Computed values

Compound & Space group & Case & Theory & Remark & Result & lab value \\
\hline
tetragonal LaMoGeN & P4/nmm & - & HSE06 & - & formation energy -0.7 eV per atom & - \\
monoclinic SrAu2Ga & C2/m & on the lattice of SrCu2Ga & PBEsol & - & lowest optical phonon at the zone centre (negative if imaginary) 84.88 cm⁻¹ & - \\
monoclinic BiAsTe & C2/m & at 1 GPa & HSE06+D3(BJ) & - & theoretical band gap 0.0 eV & - \\
rhombohedral ordered In0.5Ga0.5F3 & R-3 & - & PET-MAD-S 1.6 (machine-learned potential) & without LO-TO splitting & highest zone-center phonon 618 cm⁻¹ & - \\
tetragonal Ti2PtAg & P4/mmm & - & PBEsol & - & phonon-limited resistivity at 300 K 22 μΩ cm & - \\
tetragonal GaBAs2 & P-4m2 & at 12 GPa & HSE06 & - & theoretical smallest direct gap 1.206 eV & - \\
CsCl-type IrAl & - & +1.5% biaxial strain in the (110) plane & r2SCAN & - & density 13.33 g/cm³; mean distance to the nearest neighbour 2.585 Å; shortest distance from Al to its first shell of neighbours 2.585 Å; longest distance from Al to its first shell of neighbours 2.631 Å; strain normal to the (110) plane -1.163 % & unstrained IrAl (Pm-3m): density 13.709 g/cm³ (X-ray) \\
trigonal Ti4V2C3 & P31m & - & SevenNet-l3i5 (machine-learned potential) & - & volume 12 Å³ per atom & - \\